[DFT (r2SCAN)] Ta2TiC3 [Immm], (001) surface, 18.8 Å film (remark: doubtful: it includes the strain energy of another functional's geometry): specific surface energy = 3.82 J m-2
[DFT (PBEsol)] SiO₂ (silica), thin film exposing the (0001) face, about 13 Å thick, with S for the outermost O: theoretical energy band gap = 2.93 eV
[DFT (LDA)] ZrHf₂Se₃Te₃ [P3m1, No. 156], V_{Hf}× center (site 2 of 2), 36-atom cell, from the pure elements (remark: doubtful: it includes the strain energy of another functional's geometry): ΔEf = 4.66 eV
[rev-vdW-DF2] CoC₂N₂S₂ [C2/m, No. 12], two-dimensional crystal, 2 layers: mean nearest-neighbour distance = 1.406 Å, out-of-plane distance between the outermost atoms = 8.651 Å, mean interlayer d-spacing = 5.694 Å
[DFT (PBE)] Ga₂PSb [P3m1, No. 156], Sb_{P}× center, 36-atom cell: average outward relaxation of the first-neighbor shell around the defect = 0.200 Å, largest displacement of a host atom = 0.223 Å
[DFT (r2SCAN)] Nb₂O₅ (niobium pentoxide), V_{O}× center (site 4 of 5) in a sheet, 28-atom cell, O-rich: ΔEf = 5.15 eV
[PBE+D3(BJ)] LiGaS₂ (lithium thiogallate) [R3m, No. 160]: GH = 19.25 GPa, Young's modulus E in the Hill approximation = 50.89 GPa, single-crystal elastic constant C11 = 91.73 GPa, single-crystal elastic constant C12 = 41.29 GPa
[MACE-MPA-0 (machine-learned potential)] SiGe₅ [I4̄m2, No. 119], (100) face, 6.0 Å film, hydrogen-capped: surface formation energy with respect to the bulk and H₂ molecules = 0.304 J m-2